Computed values

Crystal, Space group, Functional, Static dielectric constant κ
zirconium titanium sulfide (Zr₅Ti₉S₂₈), #10, r2SCAN+rVV10, 78.0